At the r2SCAN+rVV10 level, triclinic Be₃RaO₄ (P1) shows an E_form of -2.9 eV/atom.
At the RPBE level, the (001) surface of ScCo2Si2 (I4/mmm) shows a dissociative adsorption barrier of gas-phase NH₃ (RPBE) of 0.36 eV, a DFT-RPBE NH₃ dissociation barrier relative to the adsorbed molecule of 1.06 eV, an E_TS for NH₃ dissociation in RPBE of 0.36 eV, an adsorption energy of intact NH₃ (RPBE) of -0.70 eV and a dissociative chemisorption energy of NH₃ with fragments on neighbouring sites at the RPBE level of -0.74 eV.